Sn3(BO3)2 in R-3c
functional: r2SCAN+rVV10
conduction-band effective mass: 1.87 m_e

BaN₆ in R3̄m, #166
functional: hybrid DFT (HSE06)
calculated band gap: 5.08 eV